DD-PBE0 on HSE06 geometries predicts that $\mathrm{Mg_{Si}}$-$\mathrm{Va_{O}}$ in low quartz (silicon(IV) oxide) (charge +1, spin 1/2, about C1 symmetry, nucleus: O with 1 Si at 1.57 Å and 1 Mg at 1.80 Å, 3.14 Å from the atom with the most spin) (remark: HSE06, which gave the structure, may spread the hole too far) has an isotropic ¹⁷O hyperfine coupling a of -0.66 MHz, an axial ¹⁷O hyperfine coupling b (A∥ = a + 2b) of -1.82 MHz, a quadrupole coupling eQVzz/h of ¹⁷O of -3.05 MHz and a net spin on the atom (in its Voronoi cell) of 0.009 electrons.